Q: What does PET-OMat-S (machine-learned potential) give for MnSn2 [I4/mcm, tetragonal] (-0.5% uniaxial strain along [100])?
A: The energy relative to the unstrained cell is 0.203 meV/atom and the uniaxial stress, positive in tension is -0.712 GPa.

Q: What does PBE0 give for GeSc2Te4 [Cccm, orthorhombic]?
A: The theoretical band gap is 1.49 eV.

Q: What does optB88-vdW+U give for Ta3VO10 [Pm, monoclinic] (at 15 GPa)?
A: The hole mass (harmonic mean over directions) is 2.207 m_e.

Q: What does DFT-PBEsol give for zinc-blende GaAs [F-43m] (+2% uniaxial strain along [111])?
A: The energy relative to the unstrained cell is 3.432 meV/atom and the uniaxial stress, positive in tension is 2.541 GPa.